| crystal | system | functional | remark | result |
|---|---|---|---|---|
| reaction Ru(dmpd)2* + H* → Ru(dmpd)* + Hdmpd* on Ru(10-11) | Hdmpd: 2,4-dimethyl-1,3-pentadiene, dmpd: 2,4-dimethylpentadienyl | harmonic transition-state theory on rev-vdW-DF2 | this method missed its lab check on barriers; the path may rise further; only an estimate, as no saddle converged | log10 of the forward rate coefficient in s⁻¹ per surface site at 200 °C, for unit coverages of the reactants -1.9; log10 of the forward rate coefficient in s⁻¹ per surface site at 300 °C, for unit coverages of the reactants 0.7; log10 of the forward rate coefficient in s⁻¹ per surface site at 400 °C, for unit coverages of the reactants 2.5; log10(k_rev/s⁻¹) at 300 °C, per site at unit coverages -31.8 |
| adsorbate reaction BCl* + H* ⟶ HCl* + B* on the (321) surface of molybdenum | - | harmonic transition-state theory on optB88-vdW//rev-vdW-DF2 | the same calculation in rev-vdW-DF2 missed its lab check on barriers; only an estimate, as no saddle converged | log10 of the forward rate coefficient in s⁻¹ per surface site at 200 °C, for unit coverages of the reactants -17.1; log10 of the forward rate coefficient in s⁻¹ per surface site at 300 °C, for unit coverages of the reactants -11.7; log10 of the forward rate coefficient in s⁻¹ per surface site at 400 °C, for unit coverages of the reactants -8.0; log10(k_rev/s⁻¹) at 300 °C, per site at unit coverages 5.3 |
| reaction Ir(MeCp)(chd)* + O* → Ir(chd)* + cyclo[C(CH3)(O)CHCHCHCH]* on Ir(111) | chd: 1,3-cyclohexadiene | harmonic transition-state theory on RPBE//rev-vdW-DF2 | the path may rise further; only an estimate, as no saddle converged | log10 of the forward rate coefficient in s⁻¹ per surface site at 200 °C, for unit coverages of the reactants 3.2; log10 of the forward rate coefficient in s⁻¹ per surface site at 300 °C, for unit coverages of the reactants 4.8; log10 of the forward rate coefficient in s⁻¹ per surface site at 400 °C, for unit coverages of the reactants 6.0; log10(k_rev/s⁻¹) at 300 °C, per site at unit coverages -11.7 |
| CH3NH2(ads) → CH3(ads) + NH2(ads) on RuAl(100) with Al termination | - | harmonic transition-state theory on RPBE//rev-vdW-DF2 | the program warned about an electronic state | log10 of the forward rate coefficient in s⁻¹ at 200 °C -4.2; log10 of the forward rate coefficient in s⁻¹ at 300 °C -1.1; log10 of the forward rate coefficient in s⁻¹ at 400 °C 1.1 |
| elementary step CH3OH* → CH2OH* + H* on CO-covered Rh(111) with 6.0 preadsorbed CO per nm² | 1.01 nm² cell | harmonic transition-state theory on rev-vdW-DF2 | this method missed its lab check on clean surfaces' barriers | log10 of the forward rate coefficient in s⁻¹ at 200 °C 6.4; log10 of the forward rate coefficient in s⁻¹ at 300 °C 7.5; log10 of the forward rate coefficient in s⁻¹ at 400 °C 8.3; log10(k_rev/s⁻¹) at 300 °C, per site at unit coverages 7.3 |
| the reaction Al(N(CH3)2)Cl* → Al(N(CH3)2)* + Cl* on Al-terminated θ-CuAl2(001) | - | harmonic transition-state theory on rev-vdW-DF2 | this method missed its lab check on barriers; the surface itself rearranges | log10 of the forward rate coefficient in s⁻¹ at 200 °C 4.3; log10 of the forward rate coefficient in s⁻¹ at 300 °C 5.7; log10 of the forward rate coefficient in s⁻¹ at 400 °C 6.7; log10(k_rev/s⁻¹) at 300 °C, per site at unit coverages 9.6 |